Computed values

Calculations on the vapor-phase elimination of atomic O from ScOCl to give ScCl with B2GP-PLYP-D3(BJ)//ωB97X-D3(BJ) (remark: not checked against measurements; a ground state's spin is unsure) yield a 0 K bond dissociation energy of 7.17 eV.
Calculations on the [11̄1]-oriented step edge on the (110) face of tungsten silicide (WSi₂) (C11b structure, unreconstructed, one layer high, from the vicinal (2 1 -1) surface with terraces 5.9 Å wide, second lowest-energy edge termination in PBEsol at midway chemical potentials, whose least coordinated atom is Si with 5 neighbours, with 1 more Si atom per period than the crystal and its terraces would have) with RPBE on rescaled PBEsol geometries (remark: such dipoles came out smaller than the few measured ones) yield a step dipole per period along the edge (positive values lower the work function) of -0.594 D.
With LAK ΔSCF on r²SCAN geometries, we obtain for a Ga atom (neighbours O at 1.79, 1.83 and 1.88 Å; H at 1.64 Å; nearest metal Ga at 2.94 Å; 1.64 Å from the defect) at an O vacancy holding one H (charge -1; as H on metal; the missing O was bonded to 1 In, 2 Ga and 1 Zn; nearest metals Zn at 1.8 Å, Ga at 2.2 Å, Ga at 2.4 Å, In at 2.5 Å and Ga at 2.9 Å) in amorphous InGaZnO₄ (a-InGaZnO₄) (remark: not checked against measurements; a learned potential made the glass; it may ionize in a larger cell; metals trap two of the electrons, and in HSE06 such forms are almost never as stable as charge +1; includes a lasting rearrangement of the glass; without the cell's charged background, about 0.2 eV higher per unit of positive charge) a Ga 2p core-level binding energy shift relative to the Ga average in the defect-free film of -0.03 eV.
Calculations on the reaction Si-N + H2O → Si-OH + H-N of one molecule with one Si-N bond in silicon-rich hydrogenated amorphous silicon nitride (SiN:H) with 13% H (modelled as Si52N56H16) (at one 1.75 Å bond picked as typical, with the attacked Si bonded to 1 H and 3 N, and the leaving N to 3 Si at angles of 108° and 125° to the bond) with r²SCAN on r²SCAN+rVV10 geometries (remark: barely checked against measurements; the glass is a bond-switching model; other bonds change too; probably about 0.2 eV too low, to judge by coupled cluster on molecules; the attacked bond doesn't fully break) yield an activation energy relative to the molecule's lowest-energy state next to the bond of 1.87 eV.
Calculations on zirconium nickel silicide (ZrNi₂Si₂) (space group I4/mmm) (r2SCAN-optimized geometry) with LAK yield a specific Sharvin conductance, (001) plane of 0.905 ×10¹⁵ S/m², a specific Sharvin conductance, (100) plane of 0.694 ×10¹⁵ S/m², a specific Sharvin conductance, (110) plane of 0.663 ×10¹⁵ S/m², a specific Sharvin conductance, (101) plane of 0.741 ×10¹⁵ S/m² and a specific Sharvin conductance, (111) plane of 0.675 ×10¹⁵ S/m².
Calculations on SiH₃F(ads) → SiH₂F(ads) + H(ads) on Si-terminated IrSi(011) (axes b < a < c) with RPBE//rev-vdW-DF2 (remark: it probably has a faster way to split; DFT didn't follow the whole path; the saddle is mainly another motion than the bond's breaking) yield an apparent activation energy relative to the gas-phase reactant of 0.17 eV.
Calculations on the sublimation In2(OtBu)6(s) → In2(OtBu)6(g) (molecular crystal, space group P-1, 1 formula unit per primitive cell, an ordered model of a disordered crystal) with rev-vdW-DF2 (remark: this method missed its lab check on differences between like compounds; this functional's sublimation energies depend on the pseudopotentials) yield an electronic sublimation energy (no vibrational corrections) of 147.3 kJ mol⁻¹, a latent heat of sublimation at 298 K of 143.8 kJ mol⁻¹, a negative of the intermolecular lattice energy of 160.0 kJ mol⁻¹ and a monomer relaxation energy E(optimized) − E(crystal geometry) of -12.7 kJ mol⁻¹.
Calculations on F-43m InP with [Mg_In] = 1.2×10²¹ cm⁻³ (6.25% of In sites) (periodic dopant array, charge state q = 0, cell fixed to the undoped r2SCAN+rVV10 lattice, no SOC) with LAK on r²SCAN geometries (remark: the same calculation in HSE06 missed its lab check) yield a shift of the absorption onset to higher energy on adding as many holes to the rigid bands of the undoped host of 0.461 eV, a conductivity effective mass of the undoped host with the same number of holes in the rigid-band model of 0.575 m_e and a ħω_p (unscreened, undoped host in the RBA, equal hole density) of 1.71 eV.
With r2SCAN, we obtain for Mg-doped antipolar orthorhombic Pbca Hf₀.₅Zr₀.₅O₂ with 3.12% Mg on the cation sites and 1.56% charge-compensating O vacancies on the O sites (on a (111) polar-phase template at +3% epitaxial strain, in its own energetically favored orientation, one Zr₁₆Hf₁₅MgO₆₃ quasirandom configuration) (remark: not checked against measurements) a minimum pseudocubic lattice parameter of 5.108 angstrom, a middle pseudocubic lattice parameter of 5.142 angstrom and a pseudocubic long-axis length of 5.322 angstrom.
With r²SCAN+rVV10, we obtain for WCl₆ on Si(100)-(2×1) with each dimer atom capped by a single Cl (undissociated, 0.85 molecules/nm²) a net QTAIM charge of the adsorbate of -0.01 e and a vacuum-level change caused by the adsorbate of 0.03 eV.
With ωB97X-D3(BJ), we obtain for the gas-phase reaction CoCp2 + Si(OH)4 → Co(OSi(OH)3)Cp + CpH (second reactant: a molecular model of a silanol, in a model with no Si-H; surface modeled: silica) an activation entropy at 298 K and 1 bar (from separated reactants, quartet path) of -145.4 J/(mol K) and a zero-point contribution to the activation enthalpy (from separated reactants, quartet path) of -10.4 kJ/mol.
Calculations on HF(ads) on TaSi₂(101̄2) with Si termination with RPBE//rev-vdW-DF2 (remark: the same calculation in rev-vdW-DF2 missed its lab check) yield an adsorption energy ΔE_ads (exothermic negative) of -0.07 eV.
Calculations on near-interface V_O, monoclinic HfO₂(001) on amorphous SiO₂ (0.2 Å into the monoclinic HfO2 from interface 1, at a site bonded to 2 Hf + 1 Si) with HSE06 (remark: one site in one model; one charge is only metastable; the defect moves or rebonds away from this site; this method missed its lab check) yield a (+2/+1) charge transition level above the VBM of monoclinic HfO₂ of 6.41 eV, an energy of the monoclinic HfO₂ CBM above the (+2/+1) defect transition level of -0.73 eV, a thermodynamic charge-state transition energy (+2/+1) measured from the valence band top of amorphous SiO₂ of 6.95 eV and an EC − Et (+2/+1, a-SiO₂) of 0.52 eV.
Calculations on tetragonal (P42/nmc) Hf0.5Zr0.5O2 with La on 6.25% of the cation sites, Ge on 3.12% of the cation sites and compensating vacancies on 1.56% of the O sites (stress-free, one quasi-random Zr15Hf14La2GeO63 cell) with PBEsol (remark: not checked against measurements) yield an ε∞ (mean) of 5.30.
Calculations on the reaction SiBrI* → SiBr* + I* on Si-terminated TiSi(210) (axes b < c < a) with harmonic transition-state theory on r²SCAN+rVV10//rev-vdW-DF2 (remark: the same calculation in rev-vdW-DF2 missed its lab check on barriers) yield a log10 of the forward rate constant in s⁻¹ at 200 °C of 10.7, a log10 of the forward rate constant in s⁻¹ at 300 °C of 11.1, a log10 of the forward rate constant in s⁻¹ at 400 °C of 11.3 and a common logarithm of the rate constant of the back reaction in s⁻¹ per site, at 300 °C and unit coverages of 12.2.
With PBE0-D3(BJ)//ωB97X-D3(BJ), we obtain for the insertion GeCl₄(g) + SiH₂(g) → GeCl₃SiH₂Cl(g) a 298 K reaction enthalpy of -292.3 kJ mol⁻¹.
Calculations on the gas-phase reaction AlMe2Cl(CO) → AlMe2Cl + CO with a collision-limit estimate on CCSD(T)//PBE0-D3(BJ) (remark: not checked against measurements; at the collision or kT/h limit) yield an upper bound on log10(k∞/s⁻¹) at 200 °C of 13.0.
Calculations on Cl on P's site in zinc-blende InP (space group F-43m) with DD-RSH-CAM yield a minimum Cl–In interatomic distance in charge state 0 of 2.55 angstrom and an off-center displacement of Cl (charge state 0) of 1.14 angstrom.
With ωB97M-V/C-PCM//B3LYP-D4, we obtain for aqueous-phase acidic hydrolysis of the silicon–nitrogen bond by H₃O⁺ in silicon nitride modeled as the Si(OH)₃-N(SiH₃)₂ cluster (with 3 extra explicit water molecules and 1 M etchant, via an associative route) (remark: this method missed its lab check) a Gibbs free energy of the reactant complex relative to the separated reactants at 25 °C of 29.4 kJ mol⁻¹, a G(TS1) − G(separated reactants) for Si–O formation at 25 °C of 56.0 kJ mol⁻¹, a ΔG of the adduct intermediate with respect to the separate reactants at 25 °C of 49.5 kJ mol⁻¹, a Gibbs energy of the Si–N cleavage/H-transfer transition state TS2 at 25 °C relative to the reactants at infinite separation of 53.1 kJ mol⁻¹ and a relative Gibbs energy of the post-reaction complex (25 °C, separated reactants as zero) of -4.9 kJ mol⁻¹.
With B2GP-PLYP-D3(BJ)//ωB97X-D3(BJ), we obtain for gaseous GaCl3(AsH3) (name: (arsine)trichlorogallium) (remark: not checked against measurements) a vertical ionization energy of 10.72 eV, a vertical electron affinity (VEA) of 0.16 eV, an adiabatic EA with the anion optimized to a complex of weakly interacting fragments of 1.41 eV and a vertical detachment energy of the anion (weakly bound fragments) of 3.32 eV.
With PBEsol, we obtain for Zn and Zr co-doped wurtzite GaN (12.5% and 12.5% of cation sites, respectively) (unstressed, disorder represented by a single Ga₃₆Zn₆Zr₆N₄₈ quasirandom cell) (remark: the same calculation in r2SCAN+rVV10 missed its lab check) a basal-plane high-frequency permittivity ε∞,11, 3 ∥ c of 6.50 and an optical dielectric constant along the c-axis of 6.79.
Calculations on the gas-phase reaction TiCp2Me2 + H2 → TiCp2HMe + CH4 with ωB97M-V yield an imaginary frequency of the transition state (absolute value) of 504 cm^-1, a d‡(H···H), breaking bond of 0.853 angstrom, an internuclear distance of the partially broken Ti-C bond in the activated complex of 2.377 angstrom, a d(C-H) of the forming bond in the transition state of 1.635 angstrom and a d(Ti-H) of the forming bond in the transition state of 1.856 angstrom.
Calculations on the reaction HfCp(NMe2)3 → Hf(C5H5)(NMe2)2* + NMe2* (HfCp(NMe2)3 = (cyclopentadienyl)tris(dimethylamido)hafnium) at a full inhibitor layer of HCOOH (bound by HCOOH → CHO2* + ½ H2; 7.6 per nm²), less one molecule per cell, on bare (0001) face of ruthenium (1.57 nm² supercell) with rev-vdW-DF2//r²SCAN+rVV10 (remark: not checked against measurements; an unconfirmed saddle; the inhibitors move aside, over an unknown barrier) yield an ETS − E(separated reactants) of 1.28 eV, an energy barrier with respect to the adsorbed state of 2.16 eV and a ΔETS = ETS(with inhibitor) − ETS(without inhibitor), best site on each surface of 3.05 eV.
Calculations on the reaction CCCCC* → CCC* + C2* on Si-terminated Mo3Si(110) with harmonic transition-state theory on RPBE//rev-vdW-DF2 (remark: the barrier may be far too high, as the path may not begin at the reactant's lowest pose) yield a log10 of the forward rate constant in s⁻¹ at 200 °C of -2.2, a log10 of the forward rate constant in s⁻¹ at 300 °C of 0.5, a log10 of the forward rate constant in s⁻¹ at 400 °C of 2.5 and a common logarithm of the rate constant of the back reaction in s⁻¹ per site, at 300 °C and unit coverages of 4.7.